First-principles data

| compound | case | method | remark | ⁷¹Ga quadrupole coupling C_Q (eQV_zz/h) [MHz] |
|---|---|---|---|---|
| amorphous InGaZnO4 (cooled at 3 K/ps) | Ga atom (bonded to 4 O; 2.33 Å from the defect) at interstitial H (charge -1; as a hydroxyl; nearest metals Zn at 2.3 Å, Ga at 2.3 Å, In at 2.5 Å, Ga at 2.8 Å and In at 2.8 Å) | LAK on r2SCAN geometries | such values missed their lab check; a learned potential made the glass; it may ionize in a larger cell; metals trap two of the electrons, and in HSE06 such forms are almost never as stable as charge +1; the sign means little, as η is near 1 | 11.5 |